DFT results

AM05 predicts that trigonal MnNiSTe [#156] has a density of states within about 0.4 eV of the Fermi energy of 0.667 states/eV per atom, a spin polarization near E_F of 12.19 % and a largest atomic spin magnetic moment of 3.200 μ_B.

rSCAN gives rhombohedral CuRh [#166] (1 + 1 superlattice) (remark: doubtful) a density of states within about 0.4 eV of the Fermi energy of 1.085 states/eV per atom.

rSCAN predicts that orthorhombic platinum silicide [#62] (remark: doubtful: the average over energy may be far from the value at the Fermi level itself, and can even change the other way) has a density of states within about 0.4 eV of the Fermi energy of 0.221 states/eV per atom.

LDA gives tetragonal CoFe2Mn2Ni [#99] (1 + 1 superlattice) a density of states within about 0.4 eV of the Fermi energy of 1.490 states/eV per atom, a spin polarization near E_F of 5.71 % and a largest atomic spin magnetic moment of 2.396 μ_B.

PBEsol gives monoclinic CoCu2NiTi4 [#11] (2 + 2 superlattice) a density of states within about 0.4 eV of the Fermi energy of 0.959 states/eV per atom, a spin polarization near E_F of -14.92 % and a largest atomic spin magnetic moment of 1.010 μ_B.

PW91 predicts that NaAgAuAs [Amm2] (1 + 1 superlattice) has a density of states within about 0.4 eV of the Fermi energy of 0.126 states/eV per atom.

PBE predicts that tetragonal CHf4N [#113] (2 + 2 superlattice) has a density of states within about 0.4 eV of the Fermi energy of 0.476 states/eV per atom.

rSCAN predicts that hexagonal BSi2Ta3Ti3 [#189] (1 + 1 superlattice) (remark: doubtful) has a density of states within about 0.4 eV of the Fermi energy of 0.628 states/eV per atom.

PBEsol gives trigonal CoCu2Ni2Rh [#156] (1 + 1 superlattice) a density of states within about 0.4 eV of the Fermi energy of 1.145 states/eV per atom, a spin polarization near E_F of -44.16 % and a largest atomic spin magnetic moment of 1.640 μ_B.

r²SCAN gives Hf4Pt2AlGa [Pmmm] (2 + 2 superlattice) a density of states within about 0.4 eV of the Fermi energy of 0.789 states/eV per atom.

PBEsol gives hexagonal Ag2La [#191] a density of states within about 0.4 eV of the Fermi energy of 0.787 states/eV per atom, an isotropic shear modulus μ (Hill approximation) of 19.77 GPa, a polycrystalline Young's modulus (Hill) of 53.45 GPa, a C11 of 120.9 GPa, a C12 of 80.27 GPa and a C13 of 50.18 GPa.

PBEsol predicts that orthorhombic manganese arsenide [#62] has a density of states within about 0.4 eV of the Fermi energy of 0.645 states/eV per atom, a spin polarization near E_F of -41.89 % and a largest atomic spin magnetic moment of 1.706 μ_B. In experiments on MnAs (NiAs type, P63/mmc), the ordered moment is 3.4 μB (for Mn).

PBEsol predicts that Co2Pd2GeSi3 [Pm] has a density of states within about 0.4 eV of the Fermi energy of 0.315 states/eV per atom.

PBEsol gives cubic CoMoTa2 [#225] a density of states within about 0.4 eV of the Fermi energy of 0.723 states/eV per atom, a spin polarization near E_F of 26.28 % and a largest atomic spin magnetic moment of 0.960 μ_B.

PBE predicts that orthorhombic Cd2HfPd2TiZn2 [#25] (1 + 1 superlattice) (remark: doubtful: the average over energy may be far from the value at the Fermi level itself, and can even change the other way) has a density of states within about 0.4 eV of the Fermi energy of 0.668 states/eV per atom.

PBEsol predicts that hexagonal tungsten mononitride [#194] has a density of states within about 0.4 eV of the Fermi energy of 0.331 states/eV per atom.

PBEsol gives HfZrN2 [C2/m] a density of states within about 0.4 eV of the Fermi energy of 0.318 states/eV per atom.

PBEsol predicts that monoclinic NiPdSe2Te2 [#3] (2 + 2 superlattice) has a density of states within about 0.4 eV of the Fermi energy of 0.487 states/eV per atom.

PBEsol gives HfNb2TiSi8 [Amm2] a density of states within about 0.4 eV of the Fermi energy of 0.409 states/eV per atom.

r²SCAN gives 1T-NiTe2 [P-3m1] a density of states within about 0.4 eV of the Fermi energy of 0.494 states/eV per atom.

revPBE predicts that tetragonal InLi2Sb [#123] has a density of states within about 0.4 eV of the Fermi energy of 0.297 states/eV per atom.

PBEsol predicts that TaNbCN [P3m1] (3 + 3 superlattice) has a density of states within about 0.4 eV of the Fermi energy of 0.471 states/eV per atom.

TPSS gives ZrTiCr2N4 [P4/mmm] (1 + 1 superlattice) a density of states within about 0.4 eV of the Fermi energy of 0.341 states/eV per atom, a spin polarization near E_F of -3.62 % and a largest atomic spin magnetic moment of 2.557 μ_B.

PBEsol predicts that tetragonal Ag4GeLi2Sn [#129] (2 + 2 superlattice) has a density of states within about 0.4 eV of the Fermi energy of 0.239 states/eV per atom.

r²SCAN predicts that tetragonal ScSi4Sr [#119] has a density of states within about 0.4 eV of the Fermi energy of 0.328 states/eV per atom.

LDA predicts that tetragonal CeLaS2Ta2 [#99] has a density of states within about 0.4 eV of the Fermi energy of 1.433 states/eV per atom.

PBE predicts that orthorhombic GeRh2Si [#26] (1 + 1 superlattice) has a density of states within about 0.4 eV of the Fermi energy of 0.381 states/eV per atom.

r²SCAN predicts that Ba2NbTiO6 [P4/mmm] has a density of states within about 0.4 eV of the Fermi energy of 0.202 states/eV per atom.

LDA predicts that tetragonal GaNiSb2Zn2 [#115] (1 + 1 superlattice) has a density of states within about 0.4 eV of the Fermi energy of 0.401 states/eV per atom.

PBE predicts that orthorhombic GeSiTa2 [#25] has a density of states within about 0.4 eV of the Fermi energy of 0.403 states/eV per atom.

rev-vdW-DF2 predicts that hexagonal MoS2Se2Ta [#187] (2 + 2 superlattice) (remark: doubtful) has a density of states within about 0.4 eV of the Fermi energy of 0.361 states/eV per atom.

AM05 predicts that hexagonal AuPd [#187] has a density of states within about 0.4 eV of the Fermi energy of 0.635 states/eV per atom.